Computed values

| formula | symmetry | case | functional | result |
|---|---|---|---|---|
| Cs2PtI4Cl2 | P42/mnm | - | DFT (r2SCAN) | mass per unit volume 4.83 g/cm³; energy above the convex hull of competing phases 20 meV/atom; cohesive energy per atom 2.77 eV atom⁻¹ |
| Pd2Rh | R-3m, no. 166 | - | DFT (r2SCAN) | mass per unit volume 11.85 g/cm³; energy above the convex hull of competing phases 82 meV/atom; cohesive energy per atom 4.47 eV atom⁻¹; DOS at E_F 1.36 per eV per atom |
| Au2O3SSe3 | P2_1, no. 4 | - | r²SCAN+rVV10 | mass per unit volume 6.58 g/cm³; energy above the convex hull of competing phases 48 meV/atom; cohesive energy per atom 3.55 eV atom⁻¹ |
| Sc2W | P4/nmm | - | DFT (r2SCAN) | mass per unit volume 6.92 g/cm³; energy above the convex hull of competing phases 67 meV/atom; cohesive energy per atom 5.27 eV atom⁻¹; DOS at E_F 0.74 per eV per atom |
| AlHf6P2 | Fddd, no. 70 | - | r²SCAN+rVV10 | mass per unit volume 11.69 g/cm³; energy above the convex hull of competing phases -5 meV/atom; cohesive energy per atom 6.54 eV atom⁻¹; DOS at E_F 0.30 per eV per atom |
| Ag2F4Sr | I4/mmm, no. 139 | - | r²SCAN+rVV10 | mass per unit volume 6.28 g/cm³; energy above the convex hull of competing phases 14 meV/atom; cohesive energy per atom 4.17 eV atom⁻¹ |
| vanadium(IV) telluride (VTe2) | P-3m1, no. 164 | - | r²SCAN+D4 | mass per unit volume 6.48 g/cm³; energy above the convex hull of competing phases 100 meV/atom; DOS at E_F 0.48 per eV per atom |
| Ba2HfOS3 | P4/nmm, no. 129 | - | DFT (r2SCAN) | mass per unit volume 5.26 g/cm³; energy above the convex hull of competing phases 231 meV/atom; cohesive energy per atom 5.57 eV atom⁻¹ |
| Si5Y2 | P-1, no. 2 | - | DFT (r2SCAN) | mass per unit volume 3.76 g/cm³; energy above the convex hull of competing phases 50 meV/atom; cohesive energy per atom 5.01 eV atom⁻¹; DOS at E_F 0.24 per eV per atom |
| As2S3Si3 | Cmc2_1, no. 36 | - | r²SCAN+rVV10 | mass per unit volume 3.17 g/cm³; energy above the convex hull of competing phases 60 meV/atom; cohesive energy per atom 4.14 eV atom⁻¹ |
| AlBi3Cu3In | P-1, no. 2 | - | r²SCAN+rVV10 | mass per unit volume 8.76 g/cm³; energy above the convex hull of competing phases 37 meV/atom; cohesive energy per atom 3.38 eV atom⁻¹; DOS at E_F 0.27 per eV per atom |
| FeN6P3 | C2, no. 5 | - | r²SCAN+rVV10 | mass per unit volume 3.47 g/cm³; energy above the convex hull of competing phases -29 meV/atom; cohesive energy per atom 4.87 eV atom⁻¹ |
| O7Sn2W | P2_1, no. 4 | - | r²SCAN+rVV10 | mass per unit volume 7.51 g/cm³; energy above the convex hull of competing phases 34 meV/atom; cohesive energy per atom 5.60 eV atom⁻¹ |
| Cr2Nb16O14TiV | P4/mmm, no. 123 | - | DFT (PBEsol) | mass per unit volume 7.52 g/cm³; energy above the convex hull of competing phases 60 meV/atom; DOS at E_F 0.49 per eV per atom |
| BFeGa | Cmcm, no. 63 | - | DFT (r2SCAN) | mass per unit volume 6.67 g/cm³; energy above the convex hull of competing phases 49 meV/atom; cohesive energy per atom 4.69 eV atom⁻¹; DOS at E_F 0.43 per eV per atom |
| MgS41Sn18 | P1, no. 1 | - | r²SCAN+rVV10 | mass per unit volume 3.98 g/cm³; energy above the convex hull of competing phases 54 meV/atom; cohesive energy per atom 3.64 eV atom⁻¹ |
| Lu2O5Sr2 | Pbam, no. 55 | non-spin-polarized | DFT (r2SCAN) | mass per unit volume 7.49 g/cm³; cohesive energy per atom 6.38 eV atom⁻¹ |
| Cr2LaN6Th2 | I4/mmm, no. 139 | - | DFT (PBEsol) | mass per unit volume 9.37 g/cm³; energy above the convex hull of competing phases 10 meV/atom; DOS at E_F 0.39 per eV per atom |
| GaN4Sc3 | Pmn2_1, no. 31 | - | DFT (r2SCAN) | mass per unit volume 4.66 g/cm³; energy above the convex hull of competing phases 142 meV/atom; cohesive energy per atom 5.92 eV atom⁻¹ |
| In3C | P-3m1 | - | DFT (r2SCAN) | mass per unit volume 6.76 g/cm³; energy above the convex hull of competing phases 377 meV/atom; cohesive energy per atom 3.33 eV atom⁻¹; DOS at E_F 0.35 per eV per atom |
| BaS6Sb2Sn | P2_1/m, no. 11 | - | DFT (r2SCAN) | mass per unit volume 4.68 g/cm³; energy above the convex hull of competing phases 79 meV/atom; cohesive energy per atom 3.58 eV atom⁻¹ |
| Cs2F6InSc | Fm-3m, no. 225 | - | DFT (r2SCAN) | mass per unit volume 4.43 g/cm³; energy above the convex hull of competing phases 49 meV/atom; cohesive energy per atom 4.60 eV atom⁻¹ |
| BPd | P1, no. 1 | - | DFT (r2SCAN) | mass per unit volume 8.56 g/cm³; energy above the convex hull of competing phases 67 meV/atom; cohesive energy per atom 5.29 eV atom⁻¹; DOS at E_F 0.22 per eV per atom |
| MgB2C6 | Cmce | - | DFT (r2SCAN) | mass per unit volume 2.24 g/cm³; cohesive energy per atom 6.69 eV atom⁻¹ |